First-principles data

an intermediate in the gas-phase exchange of ligands between ZrF<sub>4</sub> and TiCl<sub>4</sub> to give ZrClF<sub>3</sub> and TiCl<sub>3</sub>F (in the singlet state, with the new bonds and those yet to be cleaved) was studied in r2SCAN-D4//ωB97X-D3(BJ) (remark: not checked against measurements), where its relative enthalpy at 298 K (vs. separated reactants) equals -28.8 kJ/mol. the reaction SiH3Cl* → SiH2Cl* + H* on Si-terminated PtSi(011) (axes b < a < c) precovered with 3.8 CH2CHCH2 per nm² (slab cell with a surface area of 1.58 nm²) was studied in harmonic transition-state theory on rev-vdW-DF2 (remark: this method missed its lab check on clean surfaces' barriers), where its log10(k<sub>f</sub>/s⁻¹) at 200 °C equals 3.6, its log10(k<sub>f</sub>/s⁻¹) at 300 °C equals 4.9, its log10(k<sub>f</sub>/s⁻¹) at 400 °C equals 5.9, its log10 of the reverse rate constant in s⁻¹ at 300 °C, per site at unit coverages equals 2.0 and its log10 γ (reaction probability per gas-phase collision with the surface, no blocking by the layer, 300 °C) equals -7.2. Within HSE06 on r2SCAN geometries, MgZnO<sub>2</sub> (Pmc2₁) with 6.25% H substitution for O (2.6×10²¹ cm⁻³) (ordered alloy, periodic array of neutral dopants, site beside 2 Mg and 2 Zn, at the undoped r2SCAN lattice, site symmetry m, no spin-orbit coupling) (remark: this method missed its lab check; another form is close in energy, and other methods may prefer it) is found to have a calculated energy gap change due to doping, between the band edges of host character of 0.312 eV. An O atom (bonded to 3 Ga; 3.53 Å from the defect) at an O vacancy (charge +2; the missing O was bonded to 3 Ga; nearest metals Ga at 1.9 Å, Ga at 2.2 Å, Ga at 2.3 Å, Ga at 3.0 Å and Ga at 3.5 Å) in Ga-Zn-O in the amorphous phase (Ga:Zn at. ratio 5:1) was studied in r2SCAN meta-GGA (remark: not checked against measurements; a learned potential made the glass; without the cell's charged background, about 0.2 eV higher per unit of positive charge; with the core hole its sign may differ), where its initial-state chemical shift of the O 1s binding energy from its mean in the defect-free film equals -0.16 eV and its initial-state O 1s core-level binding energy shift relative to the same atom in the defect-free structure equals 0.08 eV. Within DD-PBE0, interstitial O in amorphous In-Ga oxide (In:Ga = 1:1) (at a site where it rests at charge 0 as a peroxide ion, with O bonded to Ga at 2.00 Å, In at 2.16 Å, and O bonded to In at 2.22 Å, In at 2.34 Å, In at 2.53 Å) (remark: a learned potential made the glass; not checked against measurements, and a related check on crystals missed; one site in one model; includes a lasting rearrangement of the glass) is found to have a (0/2-) level's depth below the conduction band minimum of 1.64 eV and a (0/2-) level relative to the valence band maximum of 2.07 eV. Within rev-vdW-DF2, a parallel bilayer of GaS sliding from AbbA BccB to AbbA CaaC stacking (under a vertical pressure of 2 GPa, sites lettered from the bottom, anions in capitals) (remark: not checked against measurements) is found to have an a (fixed at the monolayer value) of 3.600 angstrom, a change in the electrostatic potential offset (upper vacuum plateau minus lower) of 57.6 mV, a switchable 2D polarization (half the absolute change in out-of-plane dipole moment per unit area) of 0.255 pC/m, a peak shear stress between the layers of 617 MPa, a monolayer C<sub>11</sub>^2D of 85.2 N/m and a monolayer C<sub>12</sub>^2D of 19.5 N/m. Within r2SCAN+rVV10, the band of the rock of CH3 bonded to Si (the highest in wavenumber of 4 such; one mode per cell) at the reacting site after the step SiMe3(NMe2) → SiMe3* + NMe2* on bare InP(110) surface (1.5 nm² per periodic cell) (remark: not checked against measurements; the product may have lower forms) is found to have an out-of-plane IR intensity per cell of 0.2 km/mol. Carbon on the silicon site complexed with a phosphorus-on-silicon substitution in 4H-silicon carbide (both on k sites of Si, spin moment 1 μB in charge state 0 and 0 μB in charge state -1) was studied in r2SCAN + one-dimensional multiphonon theory with HSE06 coupling (remark: one charge is never the lowest (negative U); from an extrapolated curve; other routes probably dominate; such values missed their lab check badly, and real capture can be far faster), where its σ<sub>p</sub> (direct multiphonon, 300 K, q = -1) equals 2.9e-20 cm². A C atom (in CH3; bonded to 3 H, and to 3 Ru of the surface; one of 3 alike) of the adsorbed product of the step AlMe2* → AlMe* + Me* (earlier: AlMe3 monomer dissociates at its bond to Me) on clean Ru(0001) (surface coverage 0.99 nm⁻²) was studied in r2SCAN ΔSCF on r2SCAN+rVV10 geometries (remark: not checked against measurements; one Me had left the Al atom beforehand, which the equation doesn't show; the product may have lower forms), where its ΔBE(C 1s) vs. C bonded to 3 H and Al in AlMe3(g) (adsorbate-free surface work function added) equals -0.18 eV, its initial-state part of the C 1s shift (relative to C bonded to 3 H and Al in gaseous AlMe3, after adding the adsorbate-free surface's work function) equals 3.09 eV and its final-state (screening) part of the C 1s shift (relative to C bonded to 3 H and Al in gaseous AlMe3, after adding the adsorbate-free surface's work function) equals -3.27 eV. Within HSE06 ΔSCF on r2SCAN+rVV10 geometries, a C atom (bonded to 3 H and Si; one of 6 alike) of intact adsorbed SiMe3(NHSiMe3) on clean p(2×2)-reconstructed Si<sub>0.5</sub>Ge<sub>0.5</sub>(100) surface with asymmetric dimers (surface coverage 0.82 nm⁻²) (remark: its lab check passed, but had no case like this; one random arrangement of the alloy) is found to have a C 1s BE (vs. E<sub>vac</sub> of the adsorbate-free surface, one-point calibration to experiment) of 289.71 eV. Within HSE06 hybrid DFT, a niobium-on-beryllium substitution in wurtzite beryllia (space group P6<sub>3</sub>mc, no. 186) (remark: less sure for a partly filled d or f shell; the host's gap may be too narrow) is found to have a (3+/2+) level relative to the valence band maximum of 2.47 eV, a (3+/2+) level's depth below the conduction band minimum of 7.10 eV, a (2+/+) level relative to the valence band maximum of 3.66 eV, a (2+/+) level's depth below the conduction band minimum of 5.91 eV, a (+/0) level relative to the valence band maximum of 6.35 eV and a donor ionization energy (+/0) of 3.21 eV. Within LAK on r2SCAN geometries, an O atom (bonded to 3 In and 1 Ga at 1.89 to 2.27 Å) in amorphous indium gallium zinc oxide with an atomic ratio of In:Ga:Zn = 3:1:1 (melt-quench model no. 5, without defects) (remark: such values missed their lab check; a learned potential made the glass; the sign means little, as η is near 1) is found to have a ¹⁷O quadrupole coupling constant (C_Q) of -3.04 MHz. CH<sub>3</sub>C(O)CHCHCHCH* → CH<sub>2</sub>C(O)CHCHCHCH* + H* on Pt(111) was studied in r2SCAN+rVV10//rev-vdW-DF2 (remark: the same calculation in rev-vdW-DF2 missed its lab check), where its E<sub>TS</sub> − E<sub>IS</sub>, with the adsorbed reactant as initial state equals 0.81 eV. Within HSE06-D3(BJ)//r2SCAN+rVV10, the etch step *AlF + HF(g) → *AlF-F + H (on 1 N) (HF splitting its H-F bond) on AlN(0001) with F:Al(top) = 3:4 (at a site with one Al that starts bonded to F at 1.67, N at 1.91, N at 1.93 and N at 1.93 Å, 1.00 nm² cell) (remark: not checked against measurements; the polar slab has an unscreened field) is found to have an adsorption energy E<sub>ads</sub> before reaction (negative = exothermic) of -1.39 eV and a reaction energy from separated reactants to product of -0.91 eV. Within RPBE on r2SCAN geometries, a gold-on-nickel substitution in cubic trinickel silicide (space group Pm-3m, no. 221) (Δμ<sub>i</sub> ≤ 0 and vacancy E<sub>f</sub> ≥ 0 as the only bounds on the rich limits, no limits from other compounds) (remark: not checked against measurements) is found to have a solution energy of Au under Ni-rich conditions, relative to bulk Au of 1.33 eV and a solution energy of Au under Si-rich conditions, relative to bulk Au of 0.76 eV. An O atom (bonded to 2 In and 1 Ga; 3.88 Å from the defect) at an O vacancy (charge 0; the missing O was bonded to 4 In; nearest metals In at 1.8 Å, In at 1.9 Å, In at 2.4 Å, In at 2.5 Å and Ga at 3.5 Å) in In-Ga-O in the amorphous phase (In:Ga at. ratio 2:1) was studied in r2SCAN meta-GGA (remark: such values missed their lab check; a learned potential made the glass; the sign means little, as η is near 1), where its ¹⁷O quadrupole coupling constant (C_Q) equals 4.12 MHz and its asymmetry parameter of the nuclear quadrupole interaction equals 0.90. Within RPBE ΔSCF on r2SCAN+rVV10 geometries, a C atom (bonded to O and 2 C; one of 2 alike) of intact adsorbed acetylacetone (enol) on Mo(110)-(2×1) with 0.5 ML of O in threefold hollow sites (surface coverage 0.89 nm⁻²) (remark: not checked against measurements; at best metastable, as a reacted form is lower) is found to have a core-level C 1s binding-energy shift (relative to C bonded to O and 2 C in gaseous Hacac, C-O 1.25 Å, C-C 1.43 to 1.50 Å, after adding the adsorbate-free surface's work function) of -1.93 eV. the gas-phase ligand exchange NbCp(CO)4 + AlH3 → NbH(CO)4 + AlH2Cp was studied in transition-state theory with Eckart tunneling on r2SCAN-D4//ωB97X-D3(BJ) (remark: not checked against measurements; in ωB97M-V at 300 °C it's limited by the products' separation, so only an upper bound), where its log10 k<sub>HPL</sub> at 100 °C (k in cm³/molecule/s) equals -36.9, its log10 k<sub>HPL</sub> at 200 °C (k in cm³/molecule/s) equals -30.5, its log10 k<sub>HPL</sub> at 300 °C (k in cm³/molecule/s) equals -26.3 and its log10 k<sub>HPL</sub> at 400 °C (k in cm³/molecule/s) equals -23.3. Within DD-PBE0 on HSE06 geometries, a cadmium-on-gallium substitution complexed with a cadmium-on-gallium substitution in wurtzite gallium(III) nitride (space group P6<sub>3</sub>mc, no. 186) (charge -1, spin 1/2, about Cs symmetry, nucleus: Ga with 4 N at 1.92 to 1.96 Å, 5.04 Å from the atom with the most spin, mean of 2 alike) (remark: the isotropic part lacks core polarization) is found to have an A<sub>iso</sub>(⁶⁹Ga) of -10.7 MHz and a Ga-69 dipolar hyperfine constant A<sub>dip</sub> (A∥ = A<sub>iso</sub> + 2A_dip) of 1.14 MHz. the surface step Ir(CH<sub>2</sub>CHCH<sub>2</sub>)<sub>3</sub>* + O* → Ir(CH<sub>2</sub>CHCH<sub>2</sub>)<sub>2</sub>(CH<sub>2</sub>CCH<sub>2</sub>)* + OH* on an Ir(111) slab carrying 7.4 preadsorbed O atoms per nm² (slab cell with a surface area of 1.61 nm²) was studied in harmonic transition-state theory on RPBE//rev-vdW-DF2 (remark: the barrier may be too low, as DFT didn't follow the whole path; may be too fast, as any rise to the separated fragments isn't counted), where its log10 of the forward rate coefficient in s⁻¹ per surface site at 200 °C, for unit coverages of the reactants equals 2.7, its log10 of the forward rate coefficient in s⁻¹ per surface site at 300 °C, for unit coverages of the reactants equals 4.4 and its log10 of the forward rate coefficient in s⁻¹ per surface site at 400 °C, for unit coverages of the reactants equals 5.6. gold at the coincidence-lattice interface between Ru(0001) and the O-terminated (0001) face of α-quartz SiO<sub>2</sub> (A = 0.82 nm² per solute, coincidence lattice of 13:4 surface meshes, azimuthal rotation 13.9°, SiO<sub>2</sub> strained by -0.9% and -0.9%) was studied in DFT (PBEsol) (remark: the same calculation in r2SCAN missed its lab check; an idealized interface, with no sites tried inside the SiO2; the fracture surfaces are metastable; the bare oxygen-rich face may have a lower form), where its change in ideal work of separation per segregant atom, Rice-Wang thermodynamic model, segregant on the Ru fracture surface (negative if embrittling) equals -0.63 eV. S_i at the 1/2⟨110⟩ 60° dislocation in cubic aluminum (space group Fm-3m, no. 225) (dislocation with b = 1/2⟨110⟩ lying along ⟨110⟩ in the (111) slip plane, defect–image distance 8.5 Å along the line) was studied in r2SCAN on PBEsol geometries (remark: this method missed its lab check), where its dislocation binding energy E<sub>b</sub> (E<sub>b</sub> > 0 means attraction) equals 2.38 eV. Platinum in an interstitial position in cubic ordered InAs<sub>0.25</sub>P<sub>0.75</sub> (space group P-43m, no. 215) (chemically ordered alloy) was studied in HSE06 hybrid DFT (remark: a lower state may be missing; this method missed its lab check on levels), where its emission FWHM at 300 K for electron capture in charge state +1 equals 0.27 eV. A Ga atom (with a share of the trapped electrons; neighbours O at 1.89, 1.92 and 1.96 Å; nearest metal Ga at 2.63 Å; 1.49 Å from the defect) at an O vacancy (charge 0; the missing O was bonded to 2 Ga and 1 Zn; nearest metals Ga at 1.5 Å, Ga at 1.6 Å, Zn at 2.3 Å, Zn at 3.3 Å and Ga at 3.6 Å) in Ga-Zn-O in the amorphous phase (Ga:Zn at. ratio 1:1) was studied in r2SCAN ΔSCF (remark: not checked against measurements; a learned potential made the glass), where its Ga 2p core-level binding energy shift relative to the Ga average in the defect-free film equals -0.04 eV. The ligand transfer F* + SiCl2(CH3)2 → Cl* + SiFCl(CH3)2, which hands Cl to a top Pb atom (originally bonded to 7 F) on (111) face of β-PbF<sub>2</sub> (1.35 nm² slab cell) was studied in r2SCAN+rVV10 (remark: this method missed its lab check on barriers; a barrierless path may exist; a lower path may exist; a more strongly bound state lies off this path), where its largest cumulative energy rise from any state to a later one on the reaction and desorption pathway equals 0.21 eV. An isolated 0.42 nm thick (110) slab of cubic platinum dialuminide (space group Fm-3m, no. 225) (thickness of 2 atomic planes) was studied in PBEsol on rescaled r2SCAN geometries (remark: not checked against measurements), where its excess energy with respect to bulk at 0 K equals 0.802 eV per atom and its surface excess energy based on nominal area at 0 K equals 1.57 J/m2. Within r2SCAN+rVV10, the band of the O-H stretch of hydrogen-bonded OH bonded to two Hf (one mode per cell) at the reacting site before the step O-H* + MoO2Cl2 → O-MoO2Cl* + HCl on amorphous HfO<sub>2</sub> with a surface OH density of 6.7 nm⁻² (1.2 nm² per periodic cell) (remark: not checked against measurements; one small patch, and a learned potential made the glass) is found to have an out-of-plane IR intensity per cell of 9.8 km/mol. Sn-O bond scission in SnF<sub>3</sub>-OSi(OH)<sub>3</sub> (Sn silicate cluster model) by H<sub>2</sub>O<sub>2</sub> in water without O-O bond cleavage (1 M etchant, 3 more waters treated explicitly, bond from the metal to the incoming group forms first) was studied in PBE0-D3(BJ)/SMD//B3LYP-D4 (remark: this method missed its lab check; the change with temperature is unreliable; the metal has fewer neighbors than in many solids, so may react far more easily than its film; the metal may hold too few waters; ωB97M-V's barriers on metals are below measured ones; forms with a further bridge, which can be much lower, were left out), where its per-bond log10 TST rate (rate in s⁻¹) for 1 M etchant at T = 80 °C equals 2.5. the earliest transition state on the aqueous acid-hydrolysis path with H<sub>3</sub>O⁺ for the Si-N bond of the silicon nitride cluster Si(OH)<sub>3</sub>-NHSiH<sub>3</sub> (4 further explicit waters, etchant at 1 mol/L, associative path; at this point: Si-O forms) was studied in ωB97M-V/SMD//B3LYP-D4, where its Si–N(leaving group) Wiberg bond index equals 0.49, its IAO charge on the central Si atom equals 1.88 e, its partial charge on the leaving nitrogen from intrinsic atomic orbital analysis equals -0.94 e and its Wiberg bond order of the Si–O bond being formed equals 0.20. Tin at a substitutional site complexed with cobalt in an interstitial position in silicon-I (charge +1, spin 1, about C2v symmetry, nucleus: Si with 4 Si at 2.35 to 2.36 Å, 4.48 Å from the atom with the most spin, mean of 2 alike) was studied in PBEsol on HSE06 geometries, where its N↑ − N↓ in the atom's Voronoi cell equals 0.009 electrons. Within G0W0@ωB97X-D3(BJ)//ωB97X-D3(BJ), gaseous NiOBr (name: bromooxonickel) (remark: not checked against measurements) is found to have a binding energy of occupied level 13, counted from the highest, with levels of like energy grouped of 13.7 eV, a binding energy of occupied level 14, counted from the highest, with levels of like energy grouped of 14.4 eV, a binding energy of occupied level 15, counted from the highest, with levels of like energy grouped of 15.8 eV, a binding energy of occupied level 16, counted from the highest, with levels of like energy grouped of 16.0 eV, a binding energy of occupied level 17, counted from the highest, with levels of like energy grouped of 16.5 eV and a binding energy of occupied level 18, counted from the highest, with levels of like energy grouped of 23.7 eV. the reaction Al(acac)I* → AlI* + acac* on Al/Cu-terminated η2-CuAl(001) (axes b < c < a) (acac: acetylacetonate) was studied in rev-vdW-DF2, where its r(Al···O) of the scissile bond in the transition structure equals 3.35 angstrom, its transition-state imaginary-mode wavenumber with immobile slab atoms, sign dropped equals 9 cm-1 and its zero-point energy correction to the forward activation energy equals -0.02 eV.